Simulation summary

At the r²SCAN+U level, Ni2O5S (C2/m) (calculated at 300 K) shows a median speed (heat carriers along the worst direction) of 2.0 km/s and a median lifetime (heat carriers along the worst direction) of 4.9 ps.
According to r²SCAN+U, GeVO4 (I-4) (at 300 K) has a median speed (heat carriers) of 2.9 km/s.